| crystal | symmetry | experiment | functional | remark | result |
|---|---|---|---|---|---|
| YbYGa4 | P6/mmm | - | r²SCAN | - | formation energy -0.7 eV/atom |
| NiCl2 | No. 166 | formation enthalpy = -305.3 kJ/mol (298 K) | HSE06 | - | formation energy -1.3 eV/atom |
| Cu2ScO4 | No. 131 | - | r²SCAN | - | net magnetic moment 0.0 μB/atom |
| Ac4Cu3TeO12 | No. 2 | - | r²SCAN | - | net magnetic moment 0.1 μB/atom |
| MnMoN2 | No. 57 | - | r²SCAN, by a search for non-collinear orders | - | net moment with spins free to turn 0.00 μB per formula unit |
| MnFeBr4 | P21212 | - | r²SCAN+U+rVV10 | - | largest atomic moment 4.53 μB; magnetisation 0.00 T; lead of parallel spins over the best other order -32 meV per magnetic atom |
| FeOCl | No. 29 | FeOCl (orthorhombic): formation enthalpy = -410 kJ/mol | r²SCAN+U | - | formation energy -1.3 eV/atom |
| ZrTiS2 | P-6m2 | - | r²SCAN | - | bulk modulus 146 GPa |
| Ti2CoB2 | No. 65 | - | r²SCAN | - | density 5.59 g/cm³; energy above competing phases 25 meV/atom; cohesive energy 6.10 eV/atom; states at Fermi level 0.42 per eV per atom |
| Mn2O3(TeO3) | P31m | - | PBE | - | formation energy -1.4 eV/atom |
| La3Pd5Si | No. 74 | - | r²SCAN | - | volume 21 Å³/atom |
| Nb5Ir3 | No. 193 | - | r²SCAN | - | density 12.58 g/cm³; energy above competing phases 118 meV/atom; cohesive energy 7.11 eV/atom; states at Fermi level 0.93 per eV per atom |
| Y4Cu7Be2Si7 | Pmm2 | - | PBE | - | shear modulus 70 GPa; Young's modulus 174 GPa |
| EuNiAl4 | No. 51 | - | r²SCAN | - | formation energy -0.5 eV/atom |
| Ba14Er5NbO24 | No. 148 | - | HSE06 | 4f moments left out | net magnetic moment 0.0 μB/atom |
| CsLiHg2S3 | No. 160 | - | G0W0 with spin-orbit coupling | - | computed band gap 1.6 eV |